DFT results

When Sc<sub>2</sub>Fe<sub>6</sub>N (P4/mmm, tetragonal) (in the Fe<sub>6</sub>Ga<sub>2</sub>N lattice) is calculated with HLE17, the magnetic moment is 1.30 μB per atom.
We ran DFT-PBEsol on Al<sub>3</sub>CuSc<sub>2</sub> (P3m1, trigonal) (remark: without LO-TO splitting) and found that its highest zone-center phonon is 401 cm⁻¹.
When PdTa<sub>2</sub>S<sub>6</sub> (C2/m, monoclinic) (ε<sub>biax</sub> = +0.75% in the (001) plane) is calculated with r2SCAN+D3(BJ), the density of states within about 0.2 eV of the Fermi level is 0.076 states/eV per atom, the energy relative to the unstrained cell is 0.788 meV/atom and the mean in-plane stress, positive in tension is 0.944 GPa.
We ran DFT-r2SCAN on In<sub>4</sub>NP<sub>2</sub>As (Pm, monoclinic) and found that its volume is 23.4 Å³ per atom.
When IrMo<sub>3</sub>Ta<sub>4</sub> (Pmmm, orthorhombic) is calculated with OFR2, the formation energy is -0.33 eV per atom.
We ran PET-MAD-S 1.6+D3(BJ) (machine-learned potential) on HfTiS3Se (Cm) and found that its lowest optical phonon at the zone centre (negative if imaginary) is 50.47 cm⁻¹.
When MnAg3 (I4/mmm) is calculated with DFT-r2SCAN (remark: not the ground state; without LO-TO splitting), the highest zone-center phonon is 178 cm⁻¹.
When HfTiS2Se2 (P2/m) is calculated with vdW-DF2, the volume is 24.8 Å³ per atom.